Computed values

Bi4 Ge1 Sn1 Te8 [Cm] / PET-OMAD-S+D3(BJ) (machine-learned potential) / lowest optical phonon at the zone centre (negative if imaginary): 32.80 cm⁻¹
Mg-Zn-In compound Mg3ZnIn2 [P-62m] / PBE / lowest optical phonon at the zone centre (negative if imaginary): 67.13 cm⁻¹
Ge1 Ni1 Ru1 Si1 [P2_1/m] / SevenNet-0 (machine-learned potential) / lowest optical phonon at the zone centre (negative if imaginary): 83.44 cm⁻¹
indium gallium antimonide (In4GaSb5) [Imm2] / PBEsol / lowest optical phonon at the zone centre (negative if imaginary): 34.56 cm⁻¹
Pd-Ni compound Pd2Ni3 [Immm] / MACE-MPA-0 (machine-learned potential) / lowest optical phonon at the zone centre (negative if imaginary): 104.2 cm⁻¹
CoCuO4 [Cmmm] / MACE-MPA-0 (machine-learned potential) / lowest optical phonon at the zone centre (negative if imaginary): 67.79 cm⁻¹
magnesium cadmium zinc oxide (MgCdZn2O4) [Cm] / MACE-MPA-0 (machine-learned potential) / lowest optical phonon at the zone centre (negative if imaginary): 66.57 cm⁻¹
Ge1 Pt2 Si1 [Pmn2_1] / PET-OMAD-S (machine-learned potential) / lowest optical phonon at the zone centre (negative if imaginary): 30.83 cm⁻¹
magnesium tin oxide (MgSn5O6) [Pmm2] / PBE+D3(BJ) / lowest optical phonon at the zone centre (negative if imaginary): 50.61 cm⁻¹
molybdenum ruthenium nitride (MoRuN2) [Pnnm] / PET-MAD-S 1.6 (machine-learned potential) / lowest optical phonon at the zone centre (negative if imaginary): -157.2 cm⁻¹
indium gallium aluminum phosphide (In2Ga2AlP5) [R3m] / PBE / lowest optical phonon at the zone centre (negative if imaginary): 44.90 cm⁻¹
titanium vanadium oxide (TiVO4) [I-4m2] / PBE / lowest optical phonon at the zone centre (negative if imaginary): 52.69 cm⁻¹
titanium zinc silicide (Ti2ZnSi) [Pmmm] / PET-OMat-S (machine-learned potential) / lowest optical phonon at the zone centre (negative if imaginary): 121.2 cm⁻¹
As1 Ga1 In1 N1 [R3m] / PBE / lowest optical phonon at the zone centre (negative if imaginary): 52.83 cm⁻¹
lanthanum yttrium phosphide (LaY3P4) [I4/mmm] / MACE-MPA-0 (machine-learned potential) / lowest optical phonon at the zone centre (negative if imaginary): 97.98 cm⁻¹
Mn2ZnAl [P4/mmm] / MACE-MPA-0 (machine-learned potential) / lowest optical phonon at the zone centre (negative if imaginary): 156.2 cm⁻¹
Zr-Cu-Sn compound ZrCuSn2 [P4/nmm] / PET-OMat-S (machine-learned potential) / lowest optical phonon at the zone centre (negative if imaginary): 49.97 cm⁻¹
Bi1 S1 Sb1 Te2 [R3m] / PET-OMat-S+D3(BJ) (machine-learned potential) / lowest optical phonon at the zone centre (negative if imaginary): 41.80 cm⁻¹
Bi1 Sb1 Se1 Te2 [R3m] / PBE+D3(BJ) / lowest optical phonon at the zone centre (negative if imaginary): 45.40 cm⁻¹
magnesium cadmium chloride (MgCdCl4) [C2/m] / PET-OMAD-S+D3(BJ) (machine-learned potential) / lowest optical phonon at the zone centre (negative if imaginary): 69.21 cm⁻¹
Al2 N1 P1 [P3m1] / MACE-MPA-0 (machine-learned potential) / lowest optical phonon at the zone centre (negative if imaginary): 161.7 cm⁻¹
Si3C2Ge [Imm2] / SevenNet-l3i5 (machine-learned potential) / lowest optical phonon at the zone centre (negative if imaginary): 148.1 cm⁻¹
CeAgCuGe2 [I-4m2] / MACE-MPA-0 (machine-learned potential) / lowest optical phonon at the zone centre (negative if imaginary): 37.83 cm⁻¹
iridium nickel silicide (IrNiSi2) [Pmn2_1] / MACE-MPA-0 (machine-learned potential) / lowest optical phonon at the zone centre (negative if imaginary): 90.10 cm⁻¹
hafnium titanium carbide (HfTiC2) [P4/mmm] / PBEsol / lowest optical phonon at the zone centre (negative if imaginary): 226.7 cm⁻¹
Co-Pd compound Co3Pd [Imm2] / MEAM (force field) / lowest optical phonon at the zone centre (negative if imaginary): 140.5 cm⁻¹
Te2As2S [C2/m] / PET-OMat-S+D3(BJ) (machine-learned potential) (remark: doubtful: it relaxed to a cell whose proportions differ from the given one's by over 8%) / lowest optical phonon at the zone centre (negative if imaginary): -37.36 cm⁻¹
cadmium zinc oxide (CdZn3O4) [Cm] / PBEsol / lowest optical phonon at the zone centre (negative if imaginary): 58.47 cm⁻¹
lead zirconium titanium oxide (Pb2ZrTiO6) [Amm2] / MACE-MPA-0+D3(BJ) (machine-learned potential) / lowest optical phonon at the zone centre (negative if imaginary): -67.42 cm⁻¹
C1 S1 Ti1 Zr1 [R3m] / PET-MAD-S 1.6 (machine-learned potential) / lowest optical phonon at the zone centre (negative if imaginary): 195.0 cm⁻¹
molybdenum chromium nitride (Mo3CrN4) [P-3m1] / PBEsol / lowest optical phonon at the zone centre (negative if imaginary): 134.5 cm⁻¹
titanium molybdenum phosphide (TiMoP2) [Imm2] / PBEsol / lowest optical phonon at the zone centre (negative if imaginary): 204.4 cm⁻¹